Calculations on LaSc2F3At6 (Cm) (with the lattice vectors of LaY2F3At6) with rVV10 yield a frequency of the lowest Γ-point optical mode (negative values denote imaginary frequencies) of -87.10 1/cm.
Calculations on Pt2InSn intermetallic (P4/mmm) with HSE06 (remark: without LO-TO splitting) yield a highest phonon wavenumber at q = 0 (without LO–TO splitting) of 156 1/cm.
With HSE06, we obtain for hexagonal La2O3 (P-3m1) (uniaxial [11-20] strain of -1.5%) a theoretical energy gap of 5.3 eV. In experiments on unstrained La2O3 (P-3m1), the band gap is 6.0 eV.
With AM05, we obtain for FeRu3Pt8 (C2/m) (remark: not the ground state; doubtful) a net magnetic moment μ of 0.3 μ_B/atom.